Simulation summary

r²SCAN+U run on orthorhombic Fe₂CsF₇ [Immm, orthorhombic] finished: V/N = 16.4 Å3/atom
r2SCAN run on tetragonal Ta₂SrRb₂O₇ [I4/mmm, tetragonal] finished: V/N = 15.0 Å3/atom
r²SCAN+D4 run on triclinic BiAsBr₅Cl [P1̄, triclinic] finished: V/N = 33.8 Å3/atom
HSE06 run on InAlTe2 [I4/mcm] finished: theoretical energy gap = 0.30 eV
PBE run on tetragonal Ga₂Co₂Ge [P4̄c2, tetragonal] finished: E_f = -0.18 eV per atom
r²SCAN+U+rVV10 run on tetragonal MnRb₂Cl₅ [P4/nmm, tetragonal] (remark: the magnetic order is undecided) finished: magnetic moment = 0.50 μB per atom
r2SCAN run on monoclinic WPbSrO₅ [C2/m, monoclinic] finished: V/N = 17.1 Å3/atom
r²SCAN+D4 run on NbI4 [C2/m] finished: E_f = -0.58 eV per atom; vs lab value: NbI4 (Cmc21): formation enthalpy = -260 kJ/mol
r²SCAN+rVV10 run on monoclinic YLaI₃ [C2/m, monoclinic] finished: E_f = -1.37 eV per atom
r²SCAN+U run on monoclinic RuNi₂Li₃O₆ [C2/m, monoclinic] finished: maximum on-site magnetic moment = 1.66 Bohr magnetons, volume magnetization μ0M = 0.00 T, energy gain of the FM state over the most stable alternative spin configuration = -25 meV per magnetic atom
r²SCAN+rVV10 run on cubic FeNaCs₂Br₆ [Fm3̄m, cubic] finished: maximum on-site magnetic moment = 3.95 Bohr magnetons, volume magnetization μ0M = 0.00 T, energy gain of the FM state over the most stable alternative spin configuration = -14 meV per magnetic atom
r²SCAN+U run on monoclinic MnTlCsO₃ [P2₁/m, monoclinic] finished: maximum on-site magnetic moment = 2.57 Bohr magnetons, volume magnetization μ0M = 0.00 T, energy gain of the FM state over the most stable alternative spin configuration = -78 meV per magnetic atom
r2SCAN run on tetragonal Cu₂GdI₅ [I4/m, tetragonal] finished: theoretical minimum direct energy gap = 1.24 eV
r²SCAN+rVV10 run on orthorhombic K₂O₂ [Immm, orthorhombic] finished: mass per unit volume = 2.47 g/cm³, signed distance to the hull of all other phases (positive above) = -98 meV atom⁻¹, E_coh = 3.11 eV per atom; vs lab value: K2O2 (Cmce): density = 2.4 g/cm³
r2SCAN run on orthorhombic IrMoSi [Pnma, orthorhombic], spin polarization neglected finished: V/N = 14.1 Å3/atom
rev-vdW-DF2 run on rhombohedral Os₃Hf₂Sb₂ [R3m, rhombohedral] finished: V/N = 18.5 Å3/atom